monoclinic Sn5Ge4C3 (Cm) by DFT (LDA) => enthalpy of formation 0.53 eV/atom
hexagonal Hf2Al (P63/mmc) by SCAN+rVV10 => enthalpy of formation -0.29 eV/atom
orthorhombic PbZnSn2Se4 (Pmmm) by DFT-PBEsol => enthalpy of formation -0.42 eV/atom
rhombohedral TiZrSnSe6 (R3) by DFT-HSE06 (remark: doubtful: it includes the strain energy of another functional's geometry) => enthalpy of formation -1.01 eV/atom
cubic spinel CdIn2O4 by DFT-PBEsol => enthalpy of formation -1.50 eV/atom
tetragonal Ti2FeIr2CuGa2 (P-4m2) by DFT-PBEsol => enthalpy of formation -0.58 eV/atom
trigonal MgCd2SSe2 (P3m1) by BLYP => enthalpy of formation -0.75 eV/atom
orthorhombic Nb2TiC3 (Immm) by r²SCAN+SOC => enthalpy of formation -0.84 eV/atom